{"compound": "near-interface regular Si-Si bond in Si4O5N2 on Si(001)", "system": "1.0 Å into the Si from interface 1, total charge 0, reaction: Si-Si + H2O → Si-OH + H-Si", "method": "RPBE", "remark": "one path at one site in one model; not checked against measurements", "relative energy of the initial state (zero: separated neutral site and H2O gas molecule) [eV]": 0.15, "apparent activation energy relative to the separated neutral site and gas-phase H2O [eV]": 2.27, "final-state energy, EFS, with the bare neutral site and H2O in the gas phase as the energy zero [eV]": 0.62}
{"compound": "regular Ge-Ge bond near the Ge(001)/GeO2 interface (nitrided GeO2)", "system": "1.1 Å into the Ge from interface 2, total charge 0, reaction: among the atoms of Ge-Ge + H2O, a step that breaks Ge-Ge and O-H and forms Ge-H and Ge-H", "method": "DFT-r2SCAN", "remark": "one path at one site in one model; not checked against measurements", "relative energy of the initial state (zero: separated neutral site and H2O gas molecule) [eV]": -0.06, "final-state energy, EFS, with the bare neutral site and H2O in the gas phase as the energy zero [eV]": 0.85}
{"compound": "vacant O site near the boundary between non-crystalline SiO2 and non-crystalline InGaZnO4", "system": "5.9 Å into the amorphous SiO2 from interface 2, total charge 0, reaction: Si-Si + H2O → Si-OH + H-Si", "method": "r2SCAN+rVV10", "remark": "one path at one site in one model; not checked against measurements", "relative energy of the initial state (zero: separated neutral site and H2O gas molecule) [eV]": -0.53, "apparent activation energy relative to the separated neutral site and gas-phase H2O [eV]": 1.33, "final-state energy, EFS, with the bare neutral site and H2O in the gas phase as the energy zero [eV]": -0.53}
{"compound": "O vacancy near the interface of SiO2 on the (0001) and (000-1) faces of 4H-SiC", "system": "3.1 Å into the amorphous SiO2 from interface 1, the Si face, (0001), of 4H-SiC against SiO2, total charge 0, reaction: Si-Si + H2O → Si-OH + H-Si", "method": "r2SCAN+rVV10", "remark": "one path at one site in one model; not checked against measurements", "relative energy of the initial state (zero: separated neutral site and H2O gas molecule) [eV]": -0.39, "final-state energy, EFS, with the bare neutral site and H2O in the gas phase as the energy zero [eV]": -1.27}